DFT results

CsV2SbO8 (P21/c) by DFT (r2SCAN) => C11 105 GPa, C12 22.9 GPa, C13 23.0 GPa, C22 32.4 GPa, C23 7.7 GPa, C33 39.8 GPa
Cu2GeO3 (Cc, monoclinic) by DFT (r2SCAN) => C11 80.7 GPa, C12 61.1 GPa, C13 72.7 GPa, C22 95.8 GPa, C23 91.2 GPa, C33 174 GPa
HfCrB2 (Amm2) by DFT (r2SCAN) => C11 556 GPa, C12 101 GPa, C13 113 GPa, C22 440 GPa, C23 163 GPa, C33 394 GPa
CaNi2As2 (I4/mmm) by DFT (r2SCAN) => C11 186 GPa, C12 33.1 GPa, C13 64.9 GPa, C33 145 GPa, C44 48.1 GPa, C66 26.2 GPa